DFT results

Q: What does SevenNet-l3i5+D3(BJ) (machine-learned potential) give for ordered CdSe$_{0.4}$S$_{0.2}$Te$_{0.4}$ (Imm2, orthorhombic)?
A: The volume is 30 Å³/atom.

Task: estimate the DFT (PBEsol) result for BaSrCa2Sb2O (I4mm).
Answer: volume 28 Å³/atom

Task: estimate the r2SCAN meta-GGA result for Nb$_2$CuAl$_3$ (P6$_3$/mmc, hexagonal).
Answer: volume 15 Å³/atom

Task: estimate the r2SCAN meta-GGA result for Hf$_2$Zr$_2$N$_3$ (C2/m, monoclinic).
Answer: volume 14 Å³/atom

Q: What does HSE06 hybrid DFT give for ordered Ba$_{0.5}$Sr$_{3.5}$PbTe$_5$ (Amm2, orthorhombic)?
A: The volume is 38 Å³/atom.

Task: estimate the DFT (PBEsol) result for Hf$_5$VAg$_4$ (Cmmm, orthorhombic).
Answer: volume 19 Å³/atom

Q: What does r2SCAN meta-GGA give for Ba4Rh2AuZn (P-6m2)?
A: The volume is 38 Å³/atom.

Q: What does DFT (PBEsol) give for LaRhPdSbAs (P4/nmm, tetragonal)?
A: The volume is 20 Å³/atom.

Task: estimate the PET-MAD-S 1.6 (machine-learned potential) result for Na5AuBrCl3 (Cm).
Answer: volume 24 Å³/atom

Q: What does DFT (PBEsol) give for Pd$_4$NiAl$_5$ (P4/mmm, tetragonal)?
A: The volume is 14 Å³/atom.

Q: What does PET-OMat-S (machine-learned potential) give for LaAgW$_2$O$_8$ (silver lanthanum double tungstate) (I$\bar{4}$, tetragonal)?
A: The volume is 15 Å³/atom.

Q: What does BEEF-vdW give for Al$_2$Si$_2$SO$_5$ (Cm, monoclinic)?
A: The volume is 12 Å³/atom.

Q: What does HSE06 hybrid DFT give for ordered Sr$_{2.5}$Ca$_{1.5}$NiS$_6$ (R32, rhombohedral)?
A: The volume is 23 Å³/atom.

Task: estimate the r²SCAN+D3(BJ) result for In2Al4Te5Se (Cm).
Answer: volume 32 Å³/atom

Task: estimate the DFT (PBEsol) result for CaGa$_2$B$_2$O$_7$ (R$\bar{3}$c, rhombohedral).
Answer: volume 14 Å³/atom

Q: What does PET-OMat-S (machine-learned potential) give for Ta$_4$IrCo (P4/mcc, tetragonal)?
A: The volume is 17 Å³/atom.